Computed values

Compound  Symmetry  Method  Result
Cl7INb3  P3m1  DFT-HSE06  theoretical least direct gap 1.30 eV
Fe4Rh5  I4/mmm  DFT-r2SCAN  mean Bader basin volume (Fe) 11.2 Å³; mean Bader basin volume (Rh) 15.1 Å³
Ba2In6MgNi  R-3m  DFT-r2SCAN  field gradient's asymmetry (Ni) 0.00; quadrupole coupling size (Ni) 4.35 MHz; highest NQR line (Ni) 2.18 MHz; field gradient Vzz (In) -11.0 ×10²¹ V/m²; field gradient's asymmetry (In) 0.35; quadrupole coupling size (In) 205 MHz
TiNbCu2Si4  P4mm  DFT-r2SCAN  plasma frequency 2.87 eV; rms Fermi velocity 4.88 ×10⁵ m/s; resistivity times mean free path 30.4 ×10⁻¹⁶ Ω m²; lowest plasma frequency 1.45 eV; highest plasma frequency 3.36 eV; resistivity times mean free path along best axis 22.3 ×10⁻¹⁶ Ω m²
Ge2Hf2Rh  P4/mbm  DFT-r2SCAN  field gradient Vzz (Hf) -12.6 ×10²¹ V/m²; field gradient's asymmetry (Hf) 0.75; quadrupole coupling size (Hf) 1026 MHz; highest NQR line (Hf) 206 MHz; field gradient Vzz (Rh) -8.11 ×10²¹ V/m²; field gradient's asymmetry (Rh) 0.00
Ca2Ni2Si  C2/c  DFT-HSE06  theoretical band gap 0.00 eV
Nb2PdTe6  C2/m  r2SCAN+rVV10  resistivity times mean free path along worst axis 290 ×10⁻¹⁶ Ω m²
Al2CoFe2PtTi2  P-4m2  DFT-r2SCAN  resistivity times mean free path along worst axis 21.8 ×10⁻¹⁶ Ω m²
C26H36N2O2  P-1  r2SCAN+rVV10  gap slope with pressure -76.3 meV/GPa; theoretical gap slope with log volume 0.92 eV; theoretical least direct gap slope with log volume 0.93 eV; hydrostatic bulk modulus 12.1 GPa
InNi2Zn3  P6/mmm  DFT-r2SCAN  states at the Fermi level per eV per atom of its element (Ni 3d) 0.66; states at the Fermi level per eV per atom of its element (Zn 3d) 0.010; states at the Fermi level per eV per atom of its element (In 5s) 0.12; states at the Fermi level per eV per atom of its element (In 5p) 0.47
AgAuPt2Sc4  R-3m  DFT-r2SCAN  nearest neighbours (Sc–Pt) 2.83 Å; nearest neighbours (Sc–Au) 2.88 Å; nearest neighbours (Sc–Ag) 2.89 Å
η-carbide CMo4Ni2  -  DFT-r2SCAN  interband ε2 (0.5 eV) 59; interband ε2 (0.75 eV) 60; interband ε2 (1 eV) 47; interband ε2 (1.25 eV) 44; interband ε2 (1.5 eV) 46; interband ε2 (2 eV) 32